r²SCAN predicts that AlCrHf in Imma, no. 74 has a magnetic moment of 0.0 μ_B/atom.
r²SCAN predicts that F6LiNa2Pd in P2_1/c, no. 14 has a magnetic moment of 0.1 μ_B/atom.